DFT results

| Formula | Symmetry | Case | Functional | Result |
|---|---|---|---|---|
| ordered In0.5Al0.5Sb | I-42d | - | r2SCAN+rVV10 | crystallographic density D_x 5.05 g cm⁻³; energy above the convex hull of competing phases -2 meV/atom; cohesive energy 3.22 eV/atom |
| HfNb4C5 | I4/mmm | - | PBEsol | formation energy from the elements -0.69 eV/atom |
| TiTaB2 | Amm2 | interstitial H atom | r²SCAN | net spin moment change of the simulation cell after inserting one hydrogen atom 0.00 μB |
| Ca5V3O13 | P-6 | - | r2SCAN+U | cell volume per atom 14.1 Å³ per atom |
| Ni4GaSi7 | P-43m | (211) surface, no spin | PBEsol | surface energy 1.62 J/m^2 |
| RbYS2 | R-3m | - | r2SCAN+rVV10 | magnetic moment per atom 0.00 μB/atom |
| Sm3Ru2In | Cmcm | (100) surface | r2SCAN+rVV10 | E_vac − E_F 3.32 eV |
| Ru2ZnSn | Fm-3m | (210) facet | r2SCAN+rVV10 | surface energy 2.21 J/m^2 |